Calculated properties

Zr2NiPdAg2In2 (No. 115) by r2SCAN meta-GGA -> unscreened plasma energy of free electrons 3.53 eV, least unscreened plasma energy over polarisations 3.43 eV, lowest plasmon 12.85 eV, sunlight absorbed by an opaque piece 49 %, daylight through a 10 nm film 31 %, width of hyperbolic range 0.00 eV
Ti2CoIn (No. 123) by r2SCAN+SOC -> orbital moments (spins along c, Ti) -0.003 μB, orbital moments (spins along c, Co) 0.044 μB, orbital moments (spins along a, Ti) -0.008 μB, orbital moments (spins along a, Co) 0.049 μB
LaYAu (No. 38) by r2SCAN meta-GGA -> interband ε2 (3 eV) 8.3, interband ε2 (5 eV) 5.2
ZnV2Cl6 (C2/m) by r2SCAN+U+rVV10 shifted to the HSE06 gap -> onset of direct absorption at 1 per μm 4.21 eV, computed onset above band gap 0.29 eV, onset of direct absorption at 10 per μm 5.35 eV, direct absorption at 589 nm 0.00 per μm, efficiency of an ideal solar cell 0.5 μm thick by direct absorption 0.0 %
C20H13F3N2O2 (No. 2) by r2SCAN+rVV10 -> electrons per atom (filled shells, C 2p) 2.7, band centre from the valence band top (filled shells, C 2p) -4.91 eV, electrons per atom (filled shells, H 1s) 0.7, band centre from the valence band top (filled shells, H 1s) -5.71 eV, electrons per atom (filled shells, O 2p) 4.5, band centre from the valence band top (filled shells, O 2p) -3.33 eV
C5H2Br2S3 (No. 14) by r2SCAN+rVV10 -> band centre from the valence band top (filled shells, Br 4p) -3.41 eV
FrTiVF6 (No. 74) by r2SCAN+U shifted to the HSE06 gap -> refractive index at long wavelengths 1.61, electronic permittivity 2.60, refractive index at 589 nm 1.84, birefringence at long wavelengths 0.055, birefringence at 589 nm 0.197, onset of direct absorption at 1 per μm 1.95 eV
BaFeCoP2 (No. 119) by r2SCAN meta-GGA (remark: metallic, and in good metals electrons carry most of the heat) -> bulk over shear modulus 1.32, longitudinal sound speed 4.90 km/s, transverse sound speed 3.01 km/s, mean sound speed 3.32 km/s, Debye temperature 375 K, minimum lattice thermal conductivity 0.87 W/(m K)
Y6ScAl2 (C2/m) by r2SCAN meta-GGA (remark: metallic, and in good metals electrons carry most of the heat) -> bulk over shear modulus 1.83, longitudinal sound speed 4.53 km/s, transverse sound speed 2.55 km/s, mean sound speed 2.83 km/s, Debye temperature 278 K, minimum lattice thermal conductivity 0.58 W/(m K)
Ba2Mg2Sb2O (P63/mmc) by r2SCAN meta-GGA -> r2SCAN gap without the coupling 1.21 eV
BiAmO3 (No. 12) by r2SCAN meta-GGA -> magnetic moment 0.00 μB/atom
OsIBr3 (No. 9) by HSE06 hybrid DFT -> computed band gap 0.92 eV
Mg6NiPd5 (No. 65) by r2SCAN meta-GGA -> bulk modulus 103 GPa
Ni2ZrGa (No. 194) by r2SCAN meta-GGA -> states at the Fermi level per eV per atom of its element (Ni 3d) 0.40, states at the Fermi level per eV per atom of its element (Zr 4d) 0.80, states at the Fermi level per eV per atom of its element (Ga 4s) 0.022, states at the Fermi level per eV per atom of its element (Ga 4p) 0.59
CsMnTiOF5 (No. 74) by r2SCAN+U -> electron mass (along a) 0.65 m_e
Ba4PdAg3 (No. 25) by r2SCAN meta-GGA (remark: metallic, and in good metals electrons carry most of the heat) -> bulk over shear modulus 2.13, longitudinal sound speed 2.65 km/s, transverse sound speed 1.42 km/s, mean sound speed 1.59 km/s, Debye temperature 145 K, minimum lattice thermal conductivity 0.29 W/(m K)